1. Si dangling bond back-bonded to three C atoms near the interface of SiO$_{2}$ on the polar (0001) and (000-1) faces of 4H-SiC, 0.8 Å into the 4H-SiC from its (0001) silicon-face interface with SiO$_{2}$ (interface 1): r²SCAN (remark: one site in one model; the same calculation in HSE06 failed its lab check) defect effective U parameter centered on charge state 0 1.41 eV
2. O interstitial in amorphous InGaZnO$_{4}$ (cooling rate 270 K/ps), at a site where it rests at charge 0 as a peroxide ion, with O bonded to Ga at 2.10 Å, In at 2.19 Å, Ga at 2.28 Å, and O bonded to In at 2.22 Å, In at 2.24 Å: HSE06 (remark: a learned potential made the glass; not checked against measurements, and a related check on crystals missed; a single hole may be bound too weakly; one site in one model; includes a lasting rearrangement of the glass) effective correlation energy U -0.43 eV